Simulation summary

| crystal | symmetry | case | method | calculated widest gap near the Fermi level [eV] | calculated gap between filled and empty levels [eV] |
|---|---|---|---|---|---|
| GaInMgO$_{4}$ | #160 | neutral antisite indium on the gallium sublattice, 28-site supercell | DFT (r2SCAN) | 2.587 | 2.587 |
| LiBaInCl6 | P312 | neutral O interstitial, 27-atom cell | DD-PBE0 | 6.337 | 6.337 |
| ordered InSe$_{0.5}$S$_{0.5}$ | #186 | - | HSE06+D3(BJ) | 1.414 | 1.414 |
| AgNa$_{2}$P | #63 | lead substituting for sodium, substituted fraction x = 1/16 | PBEsol+D3(BJ) | 0.283 | 0.000 |